DFT results

Within r2SCAN meta-GGA, Fe3Ni4Ir in C2/m is found to have an average volume of iron atoms by Bader partitioning of 10.4 Å^3, an average volume of nickel atoms by Bader partitioning of 11.2 Å^3 and an average volume of iridium atoms by Bader partitioning of 16.8 Å^3.